Computed values

At the PBEsol level, randomly distributed Ru_Mo substitutional defects in molybdenum (Im-3m) (c = 6.0/100 per lattice site) shows a typical Ru–Ru NN distance of 3.13 Å, a typical dNN(Ru→Mo) of 2.67 Å and a typical Mo–Mo NN distance of 2.68 Å.